When a surface Ir atom (bonded to 9 Ir, and to Hf of the adsorbate; level with the adsorbate-free surface's top heavy atom; one of 2 alike) beside the adsorbed product of the step HfCl4 → HfCl3* + Cl* on clean Ir(111) (adsorbed at an areal density of 0.98/nm²) is calculated with RPBE ΔSCF on r2SCAN+rVV10 geometries (remark: its lab check passed, but had no case like this; the product may have lower forms), the core-level Ir 4f7/2 binding energy (from the Fermi level, calibrated to one measured line) is 60.27 eV and the core-level Ir 4f7/2 binding-energy shift (relative to the substrate's own line) is -0.54 eV.